Computed values

Calculations on interstitial C at the asymmetric 52.2° grain boundary (3 -4 0)/(2 -11 10) (Σ75) in CsCl-type RuAl (site ranked 65 of 125 from the most stable by a learned potential, 0.75 solute atoms per nm²) with DFT (PBEsol) (remark: not checked against measurements) yield a segregation energy relative to the most stable site in bulk RuAl (negative if bound) of 0.18 eV.